Computed values

According to DFT (PBEsol), a film, in (110) orientation, of TiRu2Ge (titanium ruthenium germanide) (about 8 Å thick) has an average DOS within approximately ±0.2 eV of the Fermi level of 0.562 states/eV per atom.

According to DFT (PBEsol), Sn(Co) (6-fold site) in Ti4Co7Ge6 (titanium cobalt germanide) in No. 229 (1 in 14) has a lattice parameter a of 7.686 Å, an average distance from the dopant site to its 6 nearest neighbors of 2.576 Å and a relative change in mean atomic volume of 5.090 %.

According to r2SCAN+rVV10, a neutral Sn vacancy (site 2 of 2) in K3AuSn4 in Pmmn (32-atom cell, from the pure elements) has a formation energy E_f of 1.60 eV.

According to r2SCAN+SOC, the (0001) surface of TaSn2 in P6222 (12.3 Å film) (remark: doubtful: it includes the strain energy of another functional's geometry) has an E_surf of 1.25 J m-2.

At the DFT (PBEsol) level, the (110) surface of PdAl4Si (palladium aluminum silicide) in No. 141 (4.2 Å film) shows an E_surf of 1.22 J m-2.

At the HSEsol+SOC level, a (10-11) film of LaZn2As2 (about 10 Å thick (on the ordered crystal's own axes), with Li for the outermost Zn) shows an average DOS within approximately ±0.2 eV of the Fermi level of 0.122 states/eV per atom.

At the HSE06 hybrid DFT level, V(P)^0 in InGaPSb in No. 24 (32-atom cell) shows a theoretical largest gap near E_F of 0.685 eV and a theoretical ε(lowest unoccupied) − ε(highest occupied) of 0.000 eV.

According to HSE06 hybrid DFT, Sr(i)^0 in SrRhAs (strontium rhodium arsenide) in No. 194 (24-atom cell) has an average DOS within approximately ±0.4 eV of the Fermi level of 0.485 states/eV per atom.

At the DFT (PBEsol) level, Se substituting for C in Ag2CO3 in P21/m (1 in 6) shows a substitution energy of 2.06 eV.

According to DFT (PBEsol), the SrHN(110) surface in No. 107 (10.6 Å film) (remark: doubtful: the cell isn't fully relaxed) has an E_surf of 0.24 J m-2.

According to DFT (PBEsol), ZrTa4C3 (zirconium tantalum carbide) in No. 194 has a ΔH_f of -0.55 eV per atom.

According to HSE06 hybrid DFT, intermetallic TaFePt2 in No. 139 has an average DOS within approximately ±0.2 eV of the Fermi level of 0.279 states/eV per atom, a near-E_F spin polarization of -48.92 % and a maximum local spin moment of 3.187 μ_B.